| compound | symmetry | system | functional | remark | highest-frequency Γ mode without LO–TO splitting [1/cm] |
|---|---|---|---|---|---|
| TaRu5Si4 | P4/mmm, #123 | biaxially strained by -1.5% in the (110) plane | r²SCAN | without LO-TO splitting | 475 |
| K2BaSnI6 | R3, #146 | uniaxial strain ∥ [11-20]: -0.8% | MACE-MPA-0 (machine-learned potential) | without LO-TO splitting | 103 |
| ordered In0.5Ga0.25Al0.25P0.75Sb0.25 | Cm, #8 | - | PBEsol | without LO-TO splitting | 383 |
| ordered Ga0.75Al0.25As0.75Sb0.25 | Amm2, #38 | - | PBEsol | without LO-TO splitting | 335 |
| HfV2O4 | I4_1/amd, #141 | - | r²SCAN | without LO-TO splitting | 691 |
| LiPd2Sn | Fm-3m, #225 | constrained to the ZrPd2Sn lattice | LDA | without LO-TO splitting | 285 |
| ordered CuGa0.5Al0.5O2 | P-6m2, #187 | - | PET-OMAD-S+D3(BJ) (machine-learned potential) | without LO-TO splitting | 792 |
| Ag3Pd | Pm-3m | - | HSE06 | without LO-TO splitting | 173 |
| BaPt | R-3m | - | HSE06 | without LO-TO splitting | 131 |
| KCuF2 | I-42d | - | HSE06 | without LO-TO splitting | 347 |
| K2CdSnS4 | I-4, #82 | 1 GPa | r²SCAN | without LO-TO splitting | 361 |
| Sc2NiZn3 | R-3m, #166 | - | PET-OMat-S (machine-learned potential) | without LO-TO splitting | 270 |